Simulation summary

PBE+rVV10L run on NiAs-type chromium antimonide finished: net magnetic moment = 1.4 μB/atom
DFT-PBE run on PbNiCl₄ (C2/m), -4.5% (100) biaxial strain, out-of-plane dimension fixed finished: net magnetic moment = 0.3 μB/atom
DFT-PBEsol run on AuNiO2 (P63/mmc) finished: net magnetic moment = 0.2 μB/atom
PBE+U run on SrFeCo4O7 (Cmc21) finished: net magnetic moment = 0.3 μB/atom
rVV10 run on CrPtS₄ (P2/m), (100) plane strained biaxially by +2% finished: net magnetic moment = 0.4 μB/atom
DFT-PBE run on Mn5B2As (I4/mcm) finished: net magnetic moment = 1.1 μB/atom
rev-vdW-DF2 run on iron oxychloride (P2/c), uniaxially strained by +1% along [100], zero transverse strain finished: net magnetic moment = 0.0 μB/atom
DFT-PBE run on FeScO3 (R32), on the lattice of FeAlO3 finished: net magnetic moment = 0.2 μB/atom
PW91 run on L12 Pd₃Fe, (001) plane strained biaxially by +2.4% finished: net magnetic moment = 1.1 μB/atom; vs expt.: unstrained Pd3Fe (Cu3Au type, Pm-3m): saturation moment per atom 1.06 μB (300 K)
PBE+D3(BJ) run on LiTi₃O₆ (P-3m1) finished: net magnetic moment = 0.1 μB/atom
DFT-PBEsol run on MnFe2Pt9 (P4/mmm) finished: net magnetic moment = 1.1 μB/atom
DFT (LDA) run on FePt₂Co (P4/mmm) finished: net magnetic moment = 1.3 μB/atom